First-principles data

HSE06 predicts that Ca replacing Ba in cubic BaF2 (1 in 8) (remark: doubtful: it includes the strain energy of another functional's geometry) has an energy of substitution of 0.47 eV.
r2SCAN+SOC predicts that P substituting for B in Rh6BSn4 (P63/mmc) (1 in 4) has a mean density of states in a window of roughly ±0.4 eV centred on EF of 0.278 states/eV per atom.
PBEsol predicts that Mn2LiNa3Br4Cl4 (No. 6) has a formation energy per atom of -1.41 eV/atom.
PBEsol gives Al substituting for Ir in NbIr (P4/mmm) (1 in 16) a mean density of states in a window of roughly ±0.4 eV centred on EF of 0.776 states/eV per atom.
PBEsol gives the (001) facet of orthorhombic perovskite ScYO3 (8.1 Å film) a calculated E_gap of 3.63 eV. In the lab, ScYO3 (amorphous) shows a band gap of 6.0 eV (film).
r²SCAN predicts that the (100) surface of Ti5WGe2Si2 (Cmmm) (3.5 Å film) has a mean density of states in a window of roughly ±0.2 eV centred on EF of 1.122 states/eV per atom.
r²SCAN predicts that HgCd4S3Se2 (No. 8) has a lattice parameter along the a axis of 7.348 Å, a cell parameter along the b axis of 4.242 Å and a c lattice constant of 17.48 Å.
MS-PBEl predicts that N substituting for O (site 2 of 4) in Sc2ZnO4 (R3m) (1 in 16) (remark: doubtful: it includes the strain energy of another functional's geometry) has an energy of substitution of 5.56 eV.
rev-vdW-DF2 predicts that a neutral missing S atom in Pt2SSe3 (No. 156) (24-atom cell) has a mean density of states in a window of roughly ±0.4 eV centred on EF of 0.326 states/eV per atom.
PBEsol predicts that Na replacing Si (site 6 of 7) in 21R-SiC (3.57% Na) has a net spin magnetization integrated over the cell of 1 Bohr magnetons and a highest spin magnetic moment among all atomic sites of 0.248 Bohr magnetons.
MACE-MPA-0 (machine-learned potential) gives Na5SbO5 (C2/m) a formation energy per atom of -1.66 eV/atom.
HSE12s gives Sn substituting for Ge in CaPtGe (P31m) (1 in 9) a mean density of states in a window of roughly ±0.4 eV centred on EF of 0.348 states/eV per atom.
HSE03 predicts that the (010) facet of anti-PbCl2-type Cs2S (13.2 Å film) has a calculated E_gap of 1.95 eV.
PBEsol gives RhV7 (No. 229) a mean density of states in a window of roughly ±0.4 eV centred on EF of 1.219 states/eV per atom.
optPBE-vdW gives the (010) facet of CoZrGe (No. 62) (7.8 Å film) a calculated E_gap of 0.00 eV.
optPBE-vdW gives Na replacing Sr in Ir4YSr (No. 216) (1 in 4) a mean density of states in a window of roughly ±0.4 eV centred on EF of 0.745 states/eV per atom.
r2SCAN+SOC gives the (001) facet of MoTi4C4 (No. 87) (4.3 Å film) a calculated E_gap of 0.00 eV.
LDA predicts that Al2Ga3As5 (No. 119) has a calculated E_gap of 0.82 eV. As measured, Al0.40Ga0.60As (alloy, F-43m) has a band gap of 1.92 eV (film, 296 K, band-edge photoluminescence peak energy, composition by AES).
vdW-DF3-opt2 gives a neutral missing Ir atom (site 2 of 2) in NiIr2 (No. 62) (24-atom cell) a mean density of states in a window of roughly ±0.4 eV centred on EF of 1.399 states/eV per atom.
HSE06 gives the (110) facet of LiPF6 (No. 225) (12.9 Å film) a specific surface energy of 0.18 J/m².
SevenNet-l3i5 (machine-learned potential) predicts that SnPbCs2GeTe4 (No. 8) has a G_Hill of 5.63 GPa, an isotropic Young's modulus in the Voigt–Reuss–Hill (VRH) scheme of 15.15 GPa, a maximum zone-centre phonon frequency ω_max of the modelled cell of 150.3 cm^-1, a mixing energy relative to Cs2PbSn2Te4 and Cs2PbGe2Te4 in the C2/m structure of 0.367 meV atom⁻¹, a ν_VRH of 0.345 and a polycrystalline longitudinal sound velocity of 2.105 km s⁻¹.
r2SCAN+D3(BJ)-ATM gives Ru replacing Cu in stannite ZnCu2GeS4 (1 in 8) a net spin magnetization integrated over the cell of 3 Bohr magnetons and a highest spin magnetic moment among all atomic sites of 1.762 Bohr magnetons.
r²SCAN gives Mo replacing Hf (8-fold site) in Hf5Si3 (No. 162) (1 in 30) a mean density of states in a window of roughly ±0.4 eV centred on EF of 0.444 states/eV per atom.
mBEEF predicts that a neutral missing Te atom (site 2 of 5) in ZnHg3CdTe5 (No. 8) (30-atom cell, from the pure elements) (remark: doubtful: it includes the strain energy of another functional's geometry) has a formation enthalpy of 1.32 eV.
HSE03 predicts that Ga5RhSc (No. 123) has a mean density of states in a window of roughly ±0.4 eV centred on EF of 0.254 states/eV per atom.
rVV10 predicts that an isolated sheet of Sn2CaO3 (No. 62) (2 layers) has a cleavage energy of 0.43 J/m².
r²SCAN gives the neutral O interstitial in Ni5PdFe6 (No. 65) (36-atom cell) a mean density of states in a window of roughly ±0.4 eV centred on EF of 0.604 states/eV per atom, a spin polarisation of the electronic states near the Fermi level of -53.69 % and a highest spin magnetic moment among all atomic sites of 3.013 Bohr magnetons.
HSE06 gives In replacing Ca in orthorhombic TiCaO3 (No. 62) (1 in 8) a calculated largest Eg near the Fermi energy of 4.056 eV and a calculated energy separation between the highest filled and lowest empty states of 0.000 eV. Experimentally, undoped TiCaO3 (orthorhombic perovskite, Pnma) has a band gap of 3.46 eV.
HSE06 predicts that Pt replacing Ru in Al3Ru2 (No. 139) (1 in 10) has an energy of substitution of -0.96 eV.
HSE06 gives HgZn2Au2Y2 (No. 12) a calculated E_gap of 0.00 eV.
HISS gives the (11-20) facet of NiPt2Ru3 (No. 156) (8.1 Å film) a calculated E_gap of 0.00 eV.
r2SCAN+SOC gives the (101) facet of Bi2PdLa (No. 129) (8.4 Å film) a work function Φ of 4.12 eV.